Computed values

When C<sub>2</sub>SSe<sub>2</sub>Ta<sub>4</sub>Te (Cm) is calculated with LDA (remark: doubtful: it includes the strain energy of another functional's geometry), the ΔH<sub>mix</sub> relative to Ta<sub>2</sub>CSeTe (P3m1) and Ta<sub>2</sub>CSeS (P3m1) is -0.469 meV/atom.